DFT results

Co2C (Pnnm) | r2SCAN | computed Eg: 0.00 eV
Ti3FeSi4 (R3) | PBE | computed Eg: 0.00 eV